Simulation summary

crystal; space group; functional; result
Pt4Y3Zn2; C2/m, #12; r2SCAN; "states at Fermi level with spin-orbit coupling 0.54 per eV per atom; cohesive energy with spin-orbit coupling 5.01 eV/atom"
LiCeClF4; C2/m; r2SCAN; "electron density of states mass 37 m_e; effective density of conduction states at 300 K 5.7e+21 per cm³; distance to the next conduction band 0.02 eV; hole mass 2.2 m_e; hole density of states mass 12 m_e; effective density of valence states at 300 K 1e+21 per cm³"